compound & space group & method & remark & energy difference ΔE with respect to the Pmma ordered configuration [meV atom⁻¹] \\
\hline
SiGe & C2/c & WC & doubtful: it includes the strain energy of another functional's geometry & -3.358 \\